monoclinic ZrO2 (P21/c), Ga on Zr's site next to a vacancy of O, charge -2, spin 1/2, on the O site with 3 Zr at a mean 2.09 Å, about C1 symmetry, nucleus: Zr with 7 O at 2.09 to 2.27 Å, 3.36 Å from the atom with the most spin / DFT-HSE06 (remark: not checked against measurements) / quadrupolar coupling constant of ⁹¹Zr -21.4 MHz / EFG asymmetry parameter η 0.09